Computed values

clean Si(111)-(2×2) adatom reconstruction, neutral In atom on Si's site, 1.54 nm² cell / HSE06-D3(BJ)//r2SCAN+rVV10 (remark: r2SCAN+rVV10 missed its lab check; the reference has a trapped carrier, so it depends on that one's depth) / segregation energy from the sixth atomic layer to an adatom's place (negative if favourable) -1.98 eV / segregation energy from the sixth atomic layer to the top atomic layer (a site that bears an adatom) (negative if favourable) -1.39 eV / segregation energy from the sixth atomic layer to the top atomic layer (a threefold site) (negative if favourable) -0.95 eV / segregation energy from the sixth atomic layer to the second atomic layer, negative if favourable -0.71 eV / E_seg (layer 6 → layer 3), negative if favorable -0.52 eV
clean Ge(111)-2×2 with adatoms, neutral P atom on Ge's site, 1.66 nm² cell / r2SCAN+rVV10 (remark: this method missed its lab check) / segregation energy from the sixth atomic layer to an adatom's place (negative if favourable) -0.02 eV / segregation energy from the sixth atomic layer to the top atomic layer (a site that bears an adatom) (negative if favourable) -0.44 eV / segregation energy from the sixth atomic layer to the top atomic layer (a threefold site) (negative if favourable) -0.89 eV / segregation energy from the sixth atomic layer to the second atomic layer, negative if favourable -0.69 eV / E_seg (layer 6 → layer 3), negative if favorable -0.34 eV
clean Si(111)-(2×2) adatom reconstruction, neutral Al atom on Si's site, 1.54 nm² cell / rev-vdW-DF2//r2SCAN+rVV10 (remark: r2SCAN+rVV10 missed its lab check; the reference has a trapped carrier, so it depends on that one's depth) / segregation energy from the sixth atomic layer to an adatom's place (negative if favourable) -1.13 eV / segregation energy from the sixth atomic layer to the top atomic layer (a site that bears an adatom) (negative if favourable) -0.70 eV / segregation energy from the sixth atomic layer to the top atomic layer (a threefold site) (negative if favourable) -0.53 eV / segregation energy from the sixth atomic layer to the second atomic layer, negative if favourable -0.45 eV / E_seg (layer 6 → layer 3), negative if favorable -0.31 eV